{"compound": "YFe4Sn6", "space_group": "I-42m", "method": "r2SCAN with spin–orbit coupling", "magnetocrystalline anisotropy energy per unit volume [MJ/m³]": -0.79, "magnetocrystalline anisotropy energy [meV per magnetic atom]": -0.28, "net spin magnetization [T]": 0.48}